Computed values

According to DFT (r2SCAN), Rb$_2$H$_2$P$_2$O$_6$·2H$_2$O (P2$_1$/c) has an O 2p PDOS per atom integrated over occupied states of 5.0 and a band center ε_2p − E$_{VBM}$ of occupied O states of -2.99 eV.
At the r²SCAN+rVV10 level, Sn$_4$TeSe$_4$ (I4/m) shows a Sn 5s PDOS per atom integrated over occupied states of 1.7, an E$_F$-referenced center of mass of the occupied Sn 5s partial DOS of -6.27 eV, a Sn 5p PDOS per atom integrated over occupied states of 1.9, a Te 5s PDOS per atom integrated over occupied states of 1.8, an E$_F$-referenced center of mass of the occupied Te 5s partial DOS of -10.99 eV and a Te 5p PDOS per atom integrated over occupied states of 4.4.
At the DFT (r2SCAN) level, HfAu$_6$Zn$_6$ (P6/mmm) shows a Hf 5d PDOS per atom integrated over occupied states of 3.3, an E$_F$-referenced center of mass of the occupied Hf 5d partial DOS of -3.10 eV, an Au 5d PDOS per atom integrated over occupied states of 9.7, an E$_F$-referenced center of mass of the occupied Au 5d partial DOS of -5.16 eV, a Zn 3d PDOS per atom integrated over occupied states of 10 and an E$_F$-referenced center of mass of the occupied Zn 3d partial DOS of -7.99 eV.
According to DFT (r2SCAN), LaPd$_2$P (Cmcm) has a P 3p PDOS per atom integrated over occupied states of 3.6 and an E$_F$-referenced center of mass of the occupied P 3p partial DOS of -4.15 eV.